Calculated properties

At the revPBE+D3(BJ) level, a freestanding sheet of gamma-GaSe (2 layers) shows a CBM depth below vacuum of 3.81 eV. As measured, GaSe (phase not stated) has an electron affinity of 3.35 eV. According to r²SCAN, a (100) thin film of HfO2 (about 7 Å thick) has a CBM depth below vacuum of 1.83 eV. At the HSE06@PBE level, the ordered Sn0.5Ge0.5O2(010) surface [P21/c] (4.7 Å film) shows a CBM depth below vacuum of 6.06 eV. At the GGA-PBEsol level, a (110) thin film of TlI (about 15 Å thick, with K for the outermost Tl) shows a CBM depth below vacuum of 3.15 eV. At the WC level, a (010) thin film of YScInN3 (about 7 Å thick (on the ordered crystal's own axes)) shows a CBM depth below vacuum of 2.68 eV. At the revPBE level, a (10-10) film of SiO2 (about 7 Å thick, with Se for the outermost O) shows a CBM depth below vacuum of 4.56 eV. According to GGA-PBEsol, the ordered Ga0.8Al0.2As(100) surface [Imm2] (4.0 Å film) has a CBM depth below vacuum of 3.71 eV. According to GGA-PBEsol, a (11-20) thin film of AlBN2 (about 8 Å thick ({110} on the underlying cubic axes), with As for the outermost Al) has a CBM depth below vacuum of 3.35 eV.